Relaxed structures from a DFT study of interstitial O near the interface of monoclinic HfO2(001) on amorphous SiO2

They can include metastable forms and reference structures, such as a clean host or a free molecule. Learned potentials proposed many of the starting structures, and made any amorphous part.

A periodic cell (Hf50O179Si39), relaxed in r2SCAN:
268
Lattice="11.4649 0 0 0.1224 11.5557 0 0 0 26.6217" pbc="T T T"
O 0.529 4.074 0.041
O 10.49 1.827 0.089
O 2.876 8.639 0.079
O 7.937 8.84 0.109
O 3.445 11.313 0.081
O 1.171 6.724 0.199
O 6.139 4.161 0.293
O 2.772 2.288 0.507
O 9.648 5.287 0.532
O 0.584 9.303 0.504
O 7.447 0.247 0.618
O 5.458 7.01 0.742
Hf 5.671 11.4 0.687
Hf 3.547 6.778 0.937
Hf 9.992 9.014 0.97
Hf 0.775 2.229 1.21
Hf 7.751 4.49 1.226
Hf 9.12 0.784 1.391
Hf 4.72 3.192 1.386
Hf 2.402 10.094 1.539
Hf 0.131 5.577 1.576
O 3.602 4.898 1.74
Hf 6.822 7.984 1.67
O 1.183 0.307 1.762
O 8.303 2.685 1.794
O 5.853 9.723 1.883
O 10.628 7.35 1.994
O 5.471 1.443 2.364
O 10.128 10.687 2.391
O 0.911 3.768 2.533
O 7.746 6.161 2.452
O 3.287 8.351 2.554
O 10.809 1.744 2.73
O 8.612 8.666 2.718
O 6.292 4.02 2.812
O 1.671 6.272 2.815
O 3.857 10.967 2.764
O 3.547 2.857 3.231
O 10.33 5.115 3.23
O 8.141 0.557 3.278
O 1.248 9.737 3.268
O 5.887 7.579 3.488
Hf 0.211 0.002 3.646
Hf 7.141 2.292 3.677
Hf 2.616 4.62 3.691
Hf 9.494 6.968 3.704
Hf 4.833 9.348 3.737
Hf 3.973 1.052 4.022
Hf 10.857 3.35 4.146
Hf 1.769 7.93 4.119
Hf 8.668 10.3 4.09
Hf 6.317 5.687 4.163
O 1.935 0.794 4.392
O 6.653 10.029 4.448
O 8.852 3.038 4.495
O 4.319 5.396 4.461
O 11.224 7.561 4.554
O 5.867 1.315 5.03
O 10.548 10.548 5.039
O 1.308 3.634 5.09
O 8.22 5.926 5.107
O 3.645 8.248 5.147
O 11.147 1.465 5.332
O 4.37 10.725 5.338
O 6.598 3.783 5.376
O 2.06 6.076 5.405
O 8.947 8.386 5.369
O 3.595 2.034 5.906
O 1.362 8.958 5.919
O 8.28 11.295 5.923
O 10.496 4.375 5.955
O 5.955 6.592 6.045
Hf 1.59 1.733 6.278
Hf 8.478 4.052 6.338
Hf 10.848 8.616 6.338
Hf 6.28 10.958 6.286
Hf 3.924 6.36 6.365
Hf 9.905 0.411 6.705
Hf 5.319 2.751 6.706
Hf 3.102 9.653 6.732
Hf 0.772 5.058 6.775
Hf 7.697 7.345 6.78
O 2.114 11.434 7.018
O 8.967 2.23 7.122
O 4.36 4.533 7.12
O 6.718 9.126 7.097
O 11.303 6.846 7.22
O 10.879 10.272 7.639
O 6.214 1.045 7.65
O 1.652 3.348 7.697
O 8.572 5.651 7.758
O 4 7.956 7.753
O 4.781 10.519 7.924
O 0.095 1.286 7.95
O 7.017 3.625 7.987
O 2.44 5.918 8.03
O 9.345 8.191 8.033
O 8.823 0.076 8.526
O 4.3 2.445 8.54
O 2.011 9.305 8.505
O 11.151 4.699 8.615
O 6.668 7.04 8.677
Hf 7.913 1.876 8.9
Hf 5.663 8.807 8.938
Hf 1.082 11.11 8.874
Hf 3.327 4.217 8.963
Hf 10.221 6.504 9.061
Hf 4.726 0.602 9.261
Hf 0.155 2.889 9.362
Hf 7.103 5.207 9.428
Hf 2.488 7.553 9.442
Hf 9.36 9.822 9.354
O 2.714 0.297 9.604
O 7.375 9.536 9.746
O 5.095 4.91 9.844
O 9.636 2.434 9.859
O 0.515 7.098 9.897
O 11.241 10.11 10.197
O 6.607 0.841 10.254
O 2.022 3.18 10.277
O 8.97 5.361 10.386
O 4.422 7.752 10.371
O 7.332 3.301 10.532
O 5.128 10.254 10.519
O 0.461 0.967 10.559
O 2.834 5.602 10.627
O 9.665 7.91 10.737
O 4.337 1.615 11.055
O 2.091 8.828 11.094
O 8.962 10.909 11.167
O 11.258 3.849 11.261
Hf 2.349 1.256 11.461
O 6.717 6.127 11.508
Hf 9.218 3.615 11.587
Hf 4.707 5.937 11.622
Hf 7.03 10.457 11.631
Hf 0.095 8.233 11.695
Hf 6.14 2.201 11.797
Hf 10.743 11.478 11.838
Hf 3.822 9.495 11.878
Hf 1.545 4.604 12.032
O 2.888 11.137 12.279
Hf 8.393 7.032 12.396
O 7.477 8.761 12.412
O 5.022 3.893 12.471
O 1.45 6.854 12.519
O 11.077 9.818 12.732
O 9.634 1.592 12.773
O 2.563 2.916 12.812
O 7.192 0.641 12.88
O 7.636 3.041 13.045
O 3.994 7.731 12.96
O 9.352 4.938 13.074
O 5.323 10.546 13.14
O 0.724 0.733 13.178
O 10.471 7.078 13.19
O 3.283 5.422 13.285
Si 4.005 3.155 13.535
O 4.817 1.662 13.585
Si 8.258 1.66 13.644
Si 2.693 6.922 13.555
O 0.479 4.803 13.658
Si 10.578 5.58 13.942
Si 4.948 0.125 14.278
O 0.449 1.656 14.348
O 8.047 6.888 14.366
O 1.545 10.15 14.451
Si 0.62 0.044 14.843
O 2.236 7.562 14.962
O 3.88 3.541 15.055
O 10.669 11.1 15.134
O 3.75 11.45 15.145
O 8.187 1.626 15.264
O 6.099 0.206 15.4
O 10.378 5.355 15.536
O 8.996 9.062 15.488
Si 1.634 8.96 15.551
Si 8.233 7.644 15.764
Si 10.315 9.796 16.04
O 0.116 8.765 16.066
Si 6.875 1.35 16.231
O 1.36 0.316 16.292
O 6.003 2.722 16.398
O 6.783 7.869 16.42
Si 4.615 3.573 16.482
Si 2.918 11.153 16.504
O 2.659 9.551 16.684
O 4.797 5.147 16.789
O 9.04 6.891 16.985
Si 10.258 5.836 17.075
O 3.562 2.937 17.515
O 0.179 6.536 17.53
O 10.053 10.289 17.54
O 7.194 0.772 17.705
O 4.613 7.693 17.693
O 3.515 0.284 17.773
Si 6.122 8.302 17.812
Si 4.228 6.135 17.947
O 6.366 9.885 17.924
O 2.645 5.993 18.129
O 10.014 4.691 18.241
Si 3.14 1.715 18.466
O 1.567 1.762 18.786
Si 1.214 6.375 18.753
Si 7.03 11.101 18.758
Si 10.034 10.615 19.104
O 6.707 7.653 19.196
O 5 5.631 19.276
O 10.778 0.387 19.393
O 8.454 10.774 19.481
O 1.317 7.744 19.589
Si 10.725 4.392 19.703
O 0.668 5.196 19.718
O 4.034 1.852 19.792
Si 0.397 1.482 19.869
O 10.74 9.416 19.943
O 5.911 11.409 19.877
O 11.015 2.842 20.007
Si 6.174 6.4 20.067
O 7.406 5.412 20.347
Si 0.728 8.932 20.486
O 1.824 10.139 20.459
Si 4.833 0.819 20.738
O 9.828 4.882 20.965
O 1.146 0.996 21.246
O 5.497 6.803 21.496
O 3.665 0.021 21.572
O 5.892 1.671 21.6
Si 8.357 5.004 21.588
Si 2.188 11.245 21.603
O 5.26 4.169 21.998
O 0.563 8.467 22.036
O 7.794 3.581 22.192
Si 6.292 2.989 22.418
Si 5.049 5.675 22.569
O 8.299 6.183 22.724
O 1.716 10.595 23.037
O 3.548 5.8 23.088
Si 0.745 9.314 23.402
O 5.994 5.811 23.878
O 10.768 9.787 23.942
O 6.094 2.502 23.959
Si 7.382 6.591 24.016
O 10.129 0.683 24.315
O 1.694 4.687 24.349
O 7.1 8.155 24.268
O 11.236 2.972 24.401
O 8.273 10.402 24.492
O 3.546 1.423 24.585
Si 3.209 5.17 24.551
O 1.329 8.38 24.585
O 10.688 5.484 24.751
Si 9.804 10.749 24.791
Si 4.813 2.433 24.918
O 4.12 3.881 24.946
Si 0.322 4.349 25.053
Si 11.091 1.597 25.19
O 8.126 6.015 25.344
Si 7.265 9.41 25.296
O 1.127 1.056 25.652
O 3.445 6.229 25.691
O 5.933 10.197 25.717
Si 9.679 6.204 25.782
Si 2.759 1.084 25.967
O 10.134 7.715 25.999
Si 1.376 8.206 26.184
O 5.209 1.824 26.387
O 9.971 10.756 26.411

A periodic cell (Hf50O179Si39), relaxed in r2SCAN:
268
Lattice="11.4649 0 0 0.1224 11.5557 0 0 0 26.6217" pbc="T T T"
O 10.501 1.843 0.111
O 0.522 4.088 0.067
O 2.905 8.65 0.122
O 7.952 8.83 0.1
O 3.459 11.332 0.083
O 1.189 6.739 0.238
O 6.189 4.167 0.288
O 2.799 2.309 0.509
O 9.656 5.334 0.514
O 0.611 9.326 0.537
O 7.478 0.263 0.618
Hf 5.706 11.416 0.659
O 5.472 7.015 0.788
Hf 3.559 6.792 0.997
Hf 10.013 9.035 0.983
Hf 0.796 2.254 1.222
Hf 7.784 4.517 1.238
Hf 9.144 0.804 1.405
Hf 4.754 3.206 1.363
Hf 0.147 5.598 1.591
Hf 2.432 10.124 1.56
Hf 6.844 8.013 1.678
O 1.209 0.334 1.772
O 8.336 2.713 1.803
O 3.636 4.901 1.756
O 5.872 9.754 1.881
O 10.656 7.379 2.01
O 5.501 1.473 2.345
O 10.158 10.715 2.411
O 0.942 3.797 2.546
O 7.776 6.196 2.462
O 3.319 8.386 2.59
O 10.839 1.776 2.742
O 8.638 8.702 2.729
O 6.322 4.056 2.811
O 1.716 6.302 2.817
O 3.882 11 2.777
O 3.588 2.886 3.232
O 10.349 5.146 3.235
O 8.169 0.591 3.286
O 1.278 9.772 3.29
O 5.929 7.627 3.509
Hf 0.246 0.038 3.659
Hf 7.178 2.335 3.674
Hf 2.661 4.648 3.696
Hf 9.527 7.008 3.718
Hf 4.87 9.391 3.748
Hf 4.007 1.088 4.019
Hf 1.805 7.963 4.138
Hf 8.707 10.34 4.102
Hf 10.897 3.385 4.154
Hf 6.354 5.727 4.165
O 1.966 0.844 4.391
O 8.888 3.078 4.499
O 4.355 5.456 4.458
O 6.691 10.077 4.453
O 11.258 7.591 4.579
O 5.901 1.362 5.022
O 1.345 3.68 5.093
O 8.256 5.976 5.11
O 10.588 10.591 5.06
O 3.684 8.297 5.167
O 11.182 1.512 5.34
O 4.407 10.769 5.345
O 6.636 3.835 5.365
O 2.1 6.129 5.411
O 8.99 8.438 5.39
O 3.632 2.075 5.904
O 1.403 9 5.937
O 8.32 11.351 5.929
O 10.536 4.437 5.954
O 6.001 6.643 6.056
Hf 1.628 1.784 6.277
Hf 8.517 4.109 6.331
Hf 6.319 11.017 6.283
Hf 3.966 6.426 6.369
Hf 10.891 8.676 6.358
Hf 9.942 0.461 6.719
Hf 5.355 2.807 6.689
Hf 3.142 9.705 6.747
Hf 0.808 5.126 6.774
Hf 7.739 7.406 6.788
O 2.14 11.476 7.004
O 9.015 2.285 7.121
O 4.383 4.584 7.09
O 6.773 9.197 7.109
O 11.374 6.931 7.263
O 6.254 1.105 7.639
O 1.683 3.416 7.685
O 8.619 5.717 7.748
O 10.927 10.326 7.666
O 4.051 8.015 7.774
O 4.822 10.578 7.923
O 0.134 1.346 7.952
O 7.064 3.688 7.961
O 2.481 5.987 8.03
O 9.401 8.255 8.088
O 8.876 0.135 8.546
O 4.348 2.515 8.52
O 2.056 9.369 8.54
O 11.196 4.794 8.61
O 6.724 7.122 8.677
Hf 7.955 1.938 8.894
Hf 3.374 4.285 8.943
Hf 5.73 8.89 8.945
Hf 1.12 11.175 8.88
Hf 10.302 6.6 9.105
Hf 4.762 0.665 9.242
Hf 0.189 2.971 9.336
Hf 7.175 5.283 9.379
Hf 9.447 9.896 9.415
Hf 2.542 7.608 9.464
O 2.734 0.403 9.564
O 5.16 5.012 9.772
O 7.451 9.6 9.779
O 9.668 2.509 9.855
O 0.575 7.166 10.011
O 6.641 0.912 10.237
O 2.054 3.271 10.251
O 11.313 10.264 10.253
O 9.015 5.484 10.358
O 4.485 7.833 10.384
O 7.372 3.392 10.502
O 5.184 10.306 10.517
O 0.496 1.156 10.581
O 2.901 5.672 10.607
O 9.787 8.027 10.852
O 4.361 1.704 10.995
O 11.257 3.962 11.208
O 2.171 8.83 11.153
O 9.022 11.025 11.202
Hf 2.411 1.304 11.452
O 6.798 6.226 11.501
Hf 9.213 3.743 11.565
Hf 4.804 5.981 11.569
Hf 7.083 10.554 11.638
Hf 10.625 0.226 11.831
Hf 6.138 2.295 11.759
Hf 0.234 8.305 11.842
Hf 3.934 9.468 11.91
Hf 1.548 4.649 11.956
O 3.038 11.149 12.148
O 5.05 3.985 12.343
Hf 8.447 7.134 12.451
O 7.535 8.865 12.455
O 1.554 6.807 12.577
O 9.502 1.878 12.664
O 2.551 2.97 12.773
O 11.151 10.051 12.759
O 7.191 0.779 12.87
O 4.075 7.632 12.978
O 1.091 0.39 13.138
O 7.523 3.241 13.069
O 9.407 5.047 13.07
O 5.391 10.636 13.107
O 3.363 5.275 13.249
O 10.574 7.16 13.299
O 4.83 1.828 13.488
Si 3.977 3.398 13.471
Si 8.168 1.871 13.636
O 0.508 4.771 13.626
Si 2.816 6.775 13.596
O 11.236 0.736 13.809
Si 10.658 5.614 13.965
O 1.469 9.274 14.102
Si 4.916 0.287 14.156
Si 0.414 10.665 14.283
O 8.032 6.902 14.392
O 3.493 0.061 14.832
O 3.93 3.593 15.036
O 2.482 7.113 15.126
O 10.512 10.18 15.085
O 8.102 1.751 15.253
O 5.97 0.334 15.373
Si 1.849 8.559 15.536
O 10.505 5.372 15.561
O 1.213 11.274 15.657
Si 8.117 7.192 15.967
Si 2.743 11.08 16.071
Si 6.798 1.414 16.233
O 9.248 8.294 16.306
O 2.969 9.473 16.256
O 0.492 8.421 16.38
Si 10.533 9.239 16.373
O 5.915 2.753 16.541
Si 4.499 3.568 16.53
O 6.674 7.678 16.473
O 4.626 5.123 16.929
O 8.52 5.954 16.974
Si 10.053 5.46 17.121
O 3.078 0.258 17.425
O 3.346 2.889 17.428
O 7.173 0.717 17.64
O 4.417 7.696 17.651
O 10.46 10.122 17.704
O 11.11 6.478 17.828
Si 5.941 8.263 17.771
O 6.246 9.847 17.779
O 2.344 6.066 17.999
Si 3.956 6.17 17.971
O 10.097 4.183 18.158
Si 2.889 1.607 18.289
Si 6.987 11.008 18.637
O 1.346 1.701 18.742
Si 0.944 6.311 18.784
O 6.471 7.694 19.207
Si 10.031 10.495 19.194
O 8.412 10.586 19.292
O 4.636 5.771 19.389
O 10.638 0.324 19.573
O 3.876 1.569 19.552
Si 10.676 4.194 19.707
O 0.602 5.033 19.72
O 1.122 7.641 19.66
O 5.931 11.33 19.815
Si 0.32 1.383 19.961
Si 5.939 6.443 20.079
O 10.619 9.363 20.199
O 10.98 2.732 20.286
O 7.165 5.414 20.26
O 1.766 10.01 20.486
Si 4.761 0.721 20.59
Si 0.635 8.836 20.597
O 9.64 4.863 20.759
O 1.194 0.892 21.249
O 5.711 1.741 21.395
Si 8.195 4.995 21.438
O 3.805 11.448 21.505
O 5.414 6.855 21.562
Si 2.208 11.127 21.592
O 7.663 3.563 22.046
O 5.14 4.208 22.009
O 0.575 8.363 22.145
Si 6.162 2.982 22.299
Si 4.997 5.707 22.621
O 8.218 6.161 22.595
O 1.775 10.519 23.052
O 3.515 5.854 23.179
Si 0.782 9.273 23.46
O 6.026 2.417 23.823
O 5.997 5.809 23.891
Si 7.394 6.589 23.944
O 10.823 9.797 23.992
O 7.124 8.155 24.229
O 10.14 0.69 24.33
O 11.193 2.999 24.428
O 1.741 4.594 24.403
O 8.311 10.389 24.492
O 3.523 1.433 24.579
Si 3.226 5.153 24.616
O 1.37 8.356 24.642
O 10.771 5.543 24.756
Si 9.833 10.754 24.811
Si 4.818 2.412 24.874
O 4.186 3.886 24.958
Si 0.335 4.354 25.075
Si 11.087 1.616 25.207
O 8.199 6.028 25.24
Si 7.291 9.395 25.277
O 1.13 1.09 25.668
O 5.966 10.196 25.703
O 3.446 6.193 25.773
Si 9.717 6.242 25.758
Si 2.763 1.102 25.974
O 10.165 7.751 26.007
Si 1.403 8.219 26.236
O 5.246 1.823 26.344
O 9.989 10.774 26.432

A periodic cell (Hf50O179Si39), relaxed in r2SCAN:
268
Lattice="11.4649 0 0 0.1224 11.5557 0 0 0 26.6217" pbc="T T T"
O 0.53 4.089 0.045
O 10.49 1.844 0.096
O 2.882 8.653 0.092
O 7.939 8.845 0.104
O 3.45 11.33 0.082
O 1.176 6.739 0.205
O 6.16 4.172 0.293
O 2.783 2.307 0.509
O 9.648 5.307 0.52
O 0.59 9.323 0.516
O 7.451 0.258 0.628
Hf 5.677 11.412 0.692
O 5.46 7.022 0.755
Hf 3.55 6.791 0.955
Hf 9.997 9.028 0.975
Hf 0.782 2.245 1.212
Hf 7.767 4.501 1.234
Hf 9.127 0.795 1.4
Hf 4.737 3.203 1.381
Hf 2.417 10.113 1.548
Hf 0.141 5.593 1.578
O 3.623 4.907 1.745
Hf 6.832 7.995 1.673
O 1.198 0.326 1.766
O 8.314 2.696 1.799
O 5.869 9.736 1.889
O 10.639 7.365 1.993
O 5.487 1.46 2.363
O 10.142 10.701 2.4
O 0.927 3.785 2.535
O 7.761 6.177 2.454
O 3.306 8.371 2.567
O 10.822 1.762 2.729
O 8.625 8.684 2.717
O 6.307 4.035 2.816
O 1.696 6.289 2.809
O 3.879 10.986 2.764
O 3.565 2.87 3.23
O 10.344 5.133 3.227
O 8.159 0.575 3.291
O 1.267 9.756 3.273
O 5.906 7.595 3.497
Hf 0.228 0.021 3.648
Hf 7.16 2.312 3.684
Hf 2.639 4.635 3.69
Hf 9.512 6.988 3.705
Hf 4.856 9.367 3.745
Hf 3.995 1.069 4.026
Hf 10.877 3.369 4.144
Hf 1.796 7.948 4.126
Hf 8.686 10.315 4.097
Hf 6.337 5.701 4.167
O 1.957 0.81 4.395
O 8.871 3.067 4.485
O 4.34 5.407 4.47
O 11.248 7.582 4.55
O 6.673 10.05 4.453
O 5.891 1.328 5.038
O 10.571 10.567 5.043
O 1.332 3.654 5.091
O 8.241 5.945 5.104
O 3.675 8.264 5.159
O 11.167 1.486 5.322
O 4.393 10.743 5.342
O 6.619 3.797 5.381
O 2.088 6.101 5.404
O 8.97 8.404 5.364
O 3.62 2.061 5.905
O 10.519 4.397 5.948
O 1.391 8.989 5.919
O 8.306 11.295 5.94
O 5.98 6.603 6.051
Hf 1.613 1.76 6.271
Hf 8.501 4.074 6.337
Hf 10.875 8.647 6.33
Hf 6.302 10.977 6.296
Hf 3.951 6.373 6.375
Hf 9.931 0.436 6.706
Hf 5.344 2.762 6.718
Hf 3.137 9.668 6.741
Hf 0.797 5.086 6.77
Hf 7.723 7.363 6.777
O 2.164 11.463 7.022
O 8.964 2.237 7.093
O 4.396 4.548 7.135
O 6.736 9.138 7.093
O 11.345 6.885 7.211
O 10.914 10.294 7.643
O 6.247 1.061 7.668
O 1.686 3.376 7.701
O 8.597 5.673 7.75
O 4.037 7.971 7.767
O 0.13 1.322 7.92
O 4.812 10.54 7.932
O 7.042 3.647 7.994
O 2.477 5.936 8.035
O 9.376 8.215 8.022
O 8.885 0.115 8.546
O 4.318 2.449 8.55
O 2.05 9.325 8.514
O 11.186 4.743 8.579
O 6.69 7.058 8.679
Hf 7.949 1.901 8.901
Hf 5.695 8.83 8.942
Hf 1.131 11.148 8.851
Hf 3.353 4.227 8.974
Hf 10.268 6.543 9.049
Hf 4.758 0.615 9.296
Hf 0.205 2.938 9.348
Hf 7.114 5.232 9.417
Hf 9.41 9.838 9.354
Hf 2.53 7.571 9.453
O 2.761 0.272 9.645
O 7.425 9.565 9.716
O 9.667 2.569 9.769
O 5.119 4.907 9.865
O 0.566 7.117 9.903
O 11.318 10.128 10.194
O 6.659 0.854 10.283
O 2.064 3.188 10.298
O 8.968 5.463 10.372
O 4.471 7.749 10.4
O 0.513 1.003 10.496
O 5.177 10.247 10.519
O 7.35 3.328 10.552
O 2.863 5.62 10.642
O 9.73 7.944 10.723
O 4.378 1.623 11.088
O 2.151 8.823 11.126
O 11.288 4.019 11.175
O 9.016 10.92 11.161
Hf 2.356 1.207 11.508
Hf 9.236 3.72 11.534
O 6.741 6.114 11.53
Hf 4.739 5.922 11.646
Hf 7.098 10.471 11.614
Hf 0.156 8.22 11.723
Hf 6.193 2.199 11.825
Hf 10.841 11.448 11.773
Hf 3.899 9.455 11.906
Hf 1.58 4.6 12.026
O 9.879 1.806 12.201
O 3.074 11.14 12.329
Hf 8.44 7.037 12.366
O 7.532 8.754 12.355
O 5.056 3.841 12.536
O 1.498 6.854 12.597
O 11.044 9.775 12.738
O 2.565 2.877 12.82
O 7.251 0.673 12.962
O 4.042 7.701 13.017
O 0.735 0.594 13.113
O 7.713 3.047 13.078
O 9.37 4.95 13.091
O 5.502 10.503 13.098
O 10.513 7.06 13.176
O 3.329 5.379 13.29
O 9.756 1.435 13.619
O 4.808 1.582 13.638
Si 4.005 3.08 13.554
Si 2.756 6.869 13.614
O 0.491 4.747 13.656
Si 8.144 1.715 13.882
Si 10.617 5.574 13.942
Si 5.035 0.022 14.261
O 8.059 6.924 14.338
O 1.623 9.785 14.272
Si 0.843 11.251 14.453
O 3.787 3.45 15.07
O 2.335 7.382 15.095
O 3.918 10.966 15.053
O 10.833 10.976 15.11
O 6.087 0.214 15.468
O 8.005 1.796 15.485
O 10.43 5.399 15.543
O 8.968 9.087 15.54
Si 1.619 8.771 15.55
O 1.545 0.415 15.675
Si 8.198 7.657 15.75
O 11.535 8.589 15.958
Si 10.362 9.725 16.026
Si 2.903 11.11 16.286
Si 6.71 1.373 16.396
O 6.733 7.885 16.377
Si 4.416 3.567 16.537
O 5.774 2.681 16.599
O 2.424 9.601 16.705
O 4.647 5.144 16.761
O 8.966 6.862 16.968
Si 10.217 5.849 17.08
O 3.439 0.348 17.518
O 10.2 10.25 17.534
O 3.302 3.01 17.559
O 0.076 6.599 17.628
O 4.528 7.699 17.627
O 7.066 0.772 17.845
Si 6.037 8.303 17.757
Si 4.134 6.151 17.923
O 6.223 9.892 17.889
O 2.558 6.011 18.126
O 9.982 4.664 18.205
Si 2.999 1.657 18.378
O 1.434 1.54 18.721
Si 1.15 6.372 18.803
Si 6.938 11.022 18.797
O 6.628 7.667 19.143
Si 9.992 10.521 19.099
O 4.93 5.655 19.241
O 8.391 10.6 19.393
O 10.627 0.331 19.497
O 3.946 1.7 19.672
Si 10.677 4.358 19.671
O 0.623 5.156 19.726
O 1.315 7.709 19.675
Si 0.298 1.411 19.87
O 10.975 2.806 19.951
Si 6.111 6.419 20.031
O 10.694 9.335 19.956
O 5.866 11.287 19.976
O 7.35 5.438 20.303
Si 0.687 8.908 20.528
O 1.754 10.141 20.484
Si 4.757 0.774 20.713
O 9.767 4.846 20.919
O 1.079 1 21.252
O 5.789 1.724 21.5
Si 8.3 5.007 21.54
O 5.45 6.829 21.465
O 3.596 0.033 21.6
Si 2.121 11.253 21.623
O 5.2 4.206 21.985
O 7.724 3.587 22.133
O 0.524 8.463 22.08
Si 6.22 3.004 22.363
Si 5.02 5.715 22.561
O 8.275 6.189 22.674
O 3.531 5.848 23.109
O 1.663 10.613 23.06
Si 0.713 9.321 23.434
O 6.054 2.476 23.894
O 5.99 5.847 23.851
Si 7.388 6.612 23.983
O 10.736 9.783 23.974
O 7.116 8.178 24.247
O 10.134 0.694 24.321
O 11.226 2.989 24.408
O 1.71 4.672 24.359
O 8.255 10.439 24.507
O 3.528 1.442 24.584
Si 3.215 5.183 24.563
O 1.327 8.396 24.605
O 10.712 5.511 24.748
Si 9.789 10.771 24.808
Si 4.808 2.438 24.9
O 4.146 3.901 24.932
Si 0.327 4.361 25.057
Si 11.089 1.614 25.198
O 8.146 6.032 25.299
Si 7.261 9.421 25.296
O 1.126 1.079 25.665
O 3.446 6.23 25.714
O 5.927 10.198 25.726
Si 9.688 6.223 25.771
Si 2.76 1.102 25.973
O 10.141 7.732 26.003
Si 1.38 8.224 26.202
O 5.22 1.837 26.369
O 9.966 10.778 26.426
